Simulation summary

With PBE0-D3(BJ)/SMD//B3LYP-D4, we obtain for aqueous Si-N acid hydrolysis of Si(NH2)2(OH)-NHSiH3 (SiN cluster model) with H3O⁺ (6 additional explicit H₂O, etchant at 1 mol L⁻¹, associative reaction path) (remark: this method missed its lab check) a Gibbs free energy of the fourth intermediate (adduct) relative to the separated reactants at 25 °C of -28.3 kJ/mol, a G(TS5) − G(separated reactants) for H transfer at 25 °C of -15.6 kJ/mol, a ΔG(INT5, adduct) at 25 °C relative to separated reactants of -28.5 kJ/mol, a Gibbs energy of the sixth activated complex (Si-N cleavage) minus the summed Gibbs energies of the isolated reactants at 25 °C of -11.2 kJ/mol and a Gibbs free energy of the product complex relative to the separated reactants at 25 °C of -101.0 kJ/mol.

Calculations on the elementary step Si2H6* → 2 SiH3* on a NbSi2(10-12) slab with Si termination and 7.8 CH3O/nm² precoverage (cell cross-section 1.53 nm^2) with r2SCAN+rVV10//rev-vdW-DF2 (remark: not checked against measurements; the surface itself rearranges; an adsorbed state may be short-lived; it may split as it lands; the layer rearranges into a higher form than its reference, and a lower one may exist) yield a reaction energy for separately adsorbed reactants and products of 0.16 eV.

With HSE06, we obtain for the Sr-N pair (Sr_{Hf}–N_{O}) in HfZrO4 (HZO) [Pc, #7] (polar orthorhombic phase, Hf and Zr in alternate (001) planes, charge 0, spin 1/2, on the O site with 2 Hf and 1 Zr at a mean 2.11 Å, about C1 symmetry, nucleus: Zr with 6 O at 1.99 to 2.26 Å and 1 N at 2.19 Å, 2.19 Å from the atom with the most spin) a quadrupole interaction constant eQV_zz/h for zirconium-91 of -35.3 MHz, a quadrupolar asymmetry parameter η_Q of 0.38, a ∫(ρ↑ − ρ↓) dV over the atom's Voronoi cell of -0.010 electrons, a s-orbital spin population in the atom's PAW sphere of -0.002 electrons, a l = 1 component of the spin population in the atom's PAW sphere of -0.001 electrons and a d-orbital spin population in the atom's PAW sphere of -0.008 electrons.

Calculations on a Zn atom (bonded to 4 O; 3.73 Å from the defect) at interstitial H (charge +1; as a hydroxyl; nearest metals Ga at 2.4 Å, Zn at 2.6 Å, In at 2.7 Å, Ga at 3.2 Å and Zn at 3.3 Å) in amorphous InGaZnO4 of low density (4.75 g/cm³) with r2SCAN (remark: not checked against measurements; a learned potential made the glass; includes a lasting rearrangement of the glass; without the cell's charged background, about 0.2 eV higher per unit of positive charge; with the core hole its sign may differ) yield a Zn 1s binding energy shift in the initial-state approximation, relative to the Zn mean in the pristine film of -0.10 eV and a change in the atom's initial-state Zn 1s binding energy on introducing the defect of -0.21 eV.

With r2SCAN-D4//ωB97X-D3(BJ), we obtain for an intermediate of the gas-phase ligand exchange Hf(N(CH3)2)4 + AlCl3 → Hf(N(CH3)2)3Cl + Al(N(CH3)2)Cl2 (S = 0, new bonds formed and old bonds not yet broken) (remark: not checked against measurements) a H − H(separated reactants) at 298 K of -207.6 kJ/mol.

With r2SCAN, we obtain for the Sn-B pair (Sn_{C}–B_{C}) in cubic diamond (carbon) (trigonal C_3v center, charge q = 0) a mean separation of the defect's boron atom from 3 neighbouring carbon atoms of 1.531 Å and a net μ_spin of 1 μ_B.

With RPBE, we obtain for an O3≡Si• dangling bond near the SiO2/Si0.5Ge0.5(001) interface, with the Si0.5Ge0.5 pseudomorphically strained to Si (3.6 Å into the amorphous SiO2 from interface 2, total charge 0, reaction: Si-H + NH3 → Si-NH2 + H2) (remark: one path at one site in one model; the reactants have a lower arrangement; the products have a lower arrangement; not checked against measurements) a ΔE = E_final − E_initial of -0.33 eV.

With LAK on r2SCAN geometries, we obtain for ZnTe (F-43m) with 6.25% of the Zn atoms replaced by Cu (1.1×10²¹ cm⁻³) (regular array of uncharged dopant atoms, r2SCAN+rVV10-optimized cell of the undoped host, spin-orbit effects omitted) (remark: not checked against measurements) a rigid-band E_V − E_F of the undoped host at the same hole density of 0.252 eV and a rigid-band density of states at the Fermi level of the undoped host at the same hole concentration of 7e+21 per eV per cm³.

Calculations on the Y-Si pair (Y_{La}–Si_{La}) in A-lanthanum oxide (charge 0, spin 1/2, about Cs symmetry, nucleus: La with 7 O at 2.39 to 2.88 Å, 3.69 Å from the atom with the most spin, mean of 2 alike) with r2SCAN on HSE06 geometries (remark: this charge is never the stable one; the isotropic part lacks core polarization) yield an A_iso(¹³⁹La) of 32.7 MHz and an anisotropic ¹³⁹La hyperfine coupling constant b (A∥ = a + 2b) of 9.23 MHz.

Calculations on the removal of one surface atom as SiF4(g) on reconstructed F/NH-containing amorphous Si3N4 with 0.9 nm⁻² of adsorbed HF (1.16 nm^2 surface supercell) with r2SCAN+rVV10 (remark: not checked against measurements; a rebuilt layer, which a real surface needn't reach; an upper bound; one patch of a glass that a learned potential made) yield a removal energy of the most easily removed site found, with surface species providing any ligands of 6.96 eV.

Calculations on the aqueous conversion of [AsO2(C3H2O4)(OH)]²⁻ (tetrahedral, singlet, ligand bound by 1 carboxyl O) to [As(C3H2O4)(OH)5]²⁻ (octahedral, singlet, ligand bound by 1 carboxyl O) (balanced by liquid water; ligand, in any protonation state: malonate) with ωB97M-V/SMD//B3LYP-D4 with 12 explicit outer waters and a learned potential's vibrations (remark: not checked against measurements; unsure by about 10 kJ/mol) yield a standard Gibbs free energy change at 25 °C of 21.0 kJ/mol.

Calculations on the S_Cu substitutional defect at the Σ5(210)[001] STGB in fcc Cu (one S atom per 0.14 nm² of GB area, tension normal to the GB at 0 K, lateral lattice parameters fixed, 30-site bicrystal, minimum width 3.6 Å, GB spacing 12 Å) with r2SCAN (remark: less sure, as a step didn't converge; a rearranged structure's, as it gave way in part first, so it may depend much on the loading steps) yield a mean in-plane stress at the peak normal stress, tension positive of 7.3 GPa and a shear stress on the boundary plane at the highest normal stress of 0.0 GPa.

Calculations on the reaction SnCl2(g) → SnCl2* (addition to dangling bonds; the Sn atom bridges the two sites) at neighbouring atoms of two dimers in one row (bare Ge and bare Ge) on clean Ge(001)-2×1 (2.56 nm² cell) with r2SCAN+rVV10 (remark: this method missed its lab check on barriers; a barrierless path may exist; a lower path may exist; the saddle may be that of another motion) yield a surface reaction barrier from the adsorbed reactant, E_act of 0.53 eV and a ΔE‡ measured from the infinitely separated reactants of -1.61 eV.

With r2SCAN, we obtain for NiGe [Pnma] (MnP-type structure, axes b < a < c, in shear on (101) along [010], other stresses relaxed) (remark: the structure may change to another form before the highest stress) a true shear stress τ at γ = 11.4% of 7.08 GPa, a true shear stress τ at γ = 12.2% of 7.12 GPa, a true shear stress τ at γ = 14% of 7.58 GPa, a true shear stress τ at γ = 17.5% of 9.01 GPa, a true shear stress τ at γ = 19.9% of 9.78 GPa and a true shear stress τ at γ = 20.6% of 9.92 GPa.

With DD-PBE0 on HSE06 geometries, we obtain for the Cl-C pair (Cl_{O}–C_{O}) in β-gallium oxide (charge 0, spin 1/2, on the O site with 3 Ga at a mean 1.91 Å and the O site with 4 Ga at a mean 2.01 Å, about Cs symmetry, nucleus: Ga with 5 O at 1.91 to 2.09 Å and 1 C at 2.19 Å, 2.19 Å from the atom with the most spin) (remark: this charge is never the stable one) a ⁶⁹Ga quadrupole coupling constant of 10.8 MHz and a ∫(ρ↑ − ρ↓) dV over the atom's Voronoi cell of 0.087 electrons.

With r2SCAN+rVV10//rev-vdW-DF2, we obtain for the reaction RuH(PF3)2* → RuH(PF3)* + PF3* on Ru/Si-terminated CsCl-type RuSi(110) precovered with 12.3 Si per nm² (cell cross-section 0.97 nm^2) (remark: this method puts whole depositions too far uphill; the surface itself rearranges) a reaction energy for separately adsorbed reactants and products of 0.28 eV.

Calculations on a Zn atom (bonded to 4 O; 3.84 Å from the defect) at an O vacancy (charge 0; the missing O was bonded to 1 In and 3 Zn; nearest metals In at 1.7 Å, Zn at 1.8 Å, Zn at 2.1 Å, Zn at 2.5 Å and In at 3.3 Å) in a-InZnO (In:Zn = 1:3) with r2SCAN (remark: such values missed their lab check; a learned potential made the glass; it may ionize in a larger cell) yield a ⁶⁷Zn C_Q of 11.5 MHz and a η_Q of 0.86.

Calculations on an H atom (neighbours Zn at 1.57 Å (which has 3 O), In at 1.95 Å (4 O); nearest O at 2.34 and 2.54 Å) at an O vacancy with one H 3.6 Å away (charge 0; as H on metal; the missing O was bonded to 2 In and 2 Zn; the metals nearest to the vacant site are In at 1.9 Å, In at 2.2 Å, Zn at 2.3 Å, Zn at 2.5 Å and In at 3.5 Å) in amorphous 1:1:4 indium-gallium-zinc oxide with LAK on r2SCAN geometries (remark: not checked against measurements; a learned potential made the glass; it may ionize in a larger cell; this form is never the stable one in HSE06) yield an isotropic hyperfine coupling a_iso(¹H) of 4.6 MHz, a smallest-magnitude principal value of the ¹H hyperfine tensor of 3.2 MHz, an A_mid(¹H) (hyperfine principal value of intermediate magnitude) of 3.9 MHz and a largest-magnitude principal value of the ¹H hyperfine tensor of 6.8 MHz.

Calculations on interstitial O near the interface of SiO2 on the polar faces of 4H-SiC (model 3) (0.3 Å into the 4H-SiC from interface 1, the Si face, (0001), of 4H-SiC against SiO2, bonded to 2 Si at charge 0, bonded to 2 Si at charge -2) with r2SCAN (remark: one site in one model; the defect moves or rebonds away from this site; its depth differs with its charge; the same calculation in HSE06 missed its lab check) yield a spacing of the (q/q−1) and (q+1/q) charge transition levels, U_eff = ε(q/q−1) − ε(q+1/q), at q = -1 of -0.42 eV.

With r2SCAN ΔSCF on r2SCAN+rVV10 geometries, we obtain for a surface Zn atom (bonded to 3 O, and to O of the adsorbate; 1.3 Å below the adsorbate-free surface's top heavy atom) beside intact adsorbed CO on hydroxylated wurtzite ZnO(0001), with 5.6 bridging OH per nm² (coverage 0.92 per nm²) (remark: the slab has an unscreened polarization field; the slab's own field lowers the top's lines by roughly 0.2 eV against the substrate's; its calibration, in a metal, may not carry over; a bond of the surface opens) a Zn 2p3/2 BE (vs. E_vac of the adsorbate-free surface, one-point calibration to experiment) of 1024.47 eV.

With r2SCAN, we obtain for Ga diffusing by the vacancy mechanism in TiSi2 (titanium disilicide) [Cmcm, #63] (replacing silicon, paired with a silicon vacancy, with a < c < b) (remark: not checked against measurements; activation energies built on it missed their lab check) a migration barrier E_m (∥ [100]) of 0.87 eV, an upper bound on the migration barrier within the (010) plane of 0.88 eV, an upper limit on the migration energy for diffusion in all three dimensions of 1.92 eV and a highest saddle-point energy for solute jumps, relative to the most stable solute–vacancy pair of 0.61 eV.

Calculations on the H-F pair (H_{i}–F_{O}) in wurtzite beryllium oxide [P63mc, #186] (charge -2, Cs symmetry, local vibrational mode: the highest of 3) with r2SCAN yield a harmonic wavenumber of 2060 cm⁻¹, a harmonic mode frequency ω (104-site supercell, Brillouin zone sampled at one point) of 2057 cm⁻¹ and a harmonic frequency with the defect's H replaced by D of 1484 cm⁻¹.

With r2SCAN+rVV10, we obtain for one Ne atom in amorphous ZrSiO4 (at one cell's lowest site, centred 2.52 Å from the nearest atom of the undisturbed glass, closest contact Ne to O 2.59 Å, at rest) (remark: a learned potential made the glass) a highest harmonic vibrational wavenumber of the guest in the rigid glass of 180 cm⁻¹, an ω_harm of the guest (2nd highest mode, fixed host) of 130 cm⁻¹ and a 3rd highest guest harmonic frequency in the frozen-host approximation of 90 cm⁻¹.

Calculations on C on Ga's site in zinc-blende GaAs [F-43m] (charge +1) with r2SCAN + T-matrix (remark: not checked against measurements; the defect's scattering is probably a little low; a charged defect's resonance can depend on the cell's size) yield a lowest phonon scattering resonance frequency (sharp or broad) from phase-shift analysis of 3.6 THz.